First-principles data

monoclinic RhNiP6 (C2/m, monoclinic)
functional: DFT-HSE06
computed electronic band gap: 0.0 eV

C7H6O4 (P-1)
functional: DFT-HSE06
computed electronic band gap: 3.4 eV

cubic PuScBa2O6 (Fm-3m, cubic)
functional: DFT-HSE06
computed electronic band gap: 2.7 eV

monoclinic AgCaP (P21/m, monoclinic)
functional: DFT-r2SCAN
computed electronic band gap: 0.3 eV

orthorhombic CsLi2N3H6 (Cmcm, orthorhombic)
functional: DFT-HSE06
computed electronic band gap: 3.7 eV

monoclinic CrP5O15 (Pc, monoclinic)
functional: DFT-HSE06
computed electronic band gap: 1.6 eV

tetragonal Au4HfSc (P4/mmm, tetragonal)
functional: DFT-r2SCAN
computed electronic band gap: 0.0 eV

rhombohedral Zr3HgRb2O8 (R3m, rhombohedral)
functional: DFT-HSE06
computed electronic band gap: 3.9 eV

monoclinic FeCuI2Cl2 (C2, monoclinic)
functional: DFT-HSE06
computed electronic band gap: 1.8 eV

monoclinic SmNdTl2S4 (P2/m, monoclinic)
functional: r2SCAN+rVV10
remark: 4f levels left out
computed electronic band gap: 1.7 eV

orthorhombic CuPd2Ca2 (Fdd2, orthorhombic)
functional: DFT-r2SCAN
computed electronic band gap: 0.0 eV

triclinic MoWMg2O6 (P1, triclinic)
functional: DFT-HSE06
computed electronic band gap: 1.5 eV

monoclinic MnCaP2O7 (P21/c, monoclinic)
functional: r2SCAN+U
computed electronic band gap: 4.7 eV

Na3CuTi2S6 (C2/m)
functional: DFT-HSE06
computed electronic band gap: 1.1 eV

LiCaCoF6 (C2/c)
functional: DFT-HSE06
computed electronic band gap: 4.1 eV

RbTlHfS3 (P21/m)
functional: DFT-HSE06
computed electronic band gap: 2.0 eV